First-principles data

According to r2SCAN, TiMoC2 in R-3m has a relative energy of the chalcopyrite phase of 537 meV atom⁻¹.

At the r2SCAN level, rhombohedral InNaS$_{2}$ in #166 shows a relative energy of the chalcopyrite phase of 38 meV atom⁻¹.